Computed values

* MgZnO2 [R3m], +0.8% biaxial strain in the (0001) plane: DFT-PBE εs 8.0
* γ-GaSe, -3% isotropic strain within the (0001) plane: PBE+D3(BJ) εs 9.9 [measured: unstrained GaSe (phase not stated): static permittivity 10.6 (in the basal plane)]
* Al2PAs [P3m1, No. 156], uniaxial [0001] strain of +3%, laterally clamped: DFT (LDA) εs 11.2
* ScInGa2O6 [P3m1]: DFT-PBEsol εs 20.6
* α-InI3O9: DFT-PBEsol εs 8.5
* ZnSnO2 [I4mm, No. 107]: PBE+D3(BJ) (remark: doubtful) εs 11.2
* Mg4SeTe3 [P3m1], +1.5% biaxial strain in the (0001) plane, other dimensions held: DFT-PBE εs 8.4
* 4H-SiC [P6_3mc, No. 186], +1% isotropic strain within the (10-10) plane: DFT-PBEsol εs 10.7 [measured: unstrained SiC (4H, P63mc): static permittivity 10.2]
* fluorite-type SiO2 [Fm-3m]: DFT (LDA) εs 33.0 [measured: SiO2 (amorphous, vitreous silica): static permittivity 3.75]
* GaAl3N4 [Pm, No. 6], +0.75% isotropic strain within the (001) plane: DFT-PBEsol εs 9.1
* AlB2N3 [Imm2, No. 44], shear strain of +0.75% between the [010] and [001] directions: DFT-PBE εs 9.0
* tetragonal PbTiO3, lattice fixed to that of BaTiO3: DFT-PBE εs 146.5 [measured: unstrained PbTiO3 (perovskite, P4mm): static permittivity 200 (approximate value)]
* ScInN2 [R-3m, No. 166], -1.2% strain applied along the [1-100] axis: DFT-PBE εs 47.3
* LiBPbO4 [I-4, No. 82], lattice fixed to that of LiBGeO4: DFT-PBEsol εs 11.6
* Ga3P2As [P3m1, No. 156], at 2 gigapascals: DFT-PBEsol εs 13.2
* alpha-NaAlO2, +1% strain applied along the [1-100] axis: DFT-PBE εs 9.0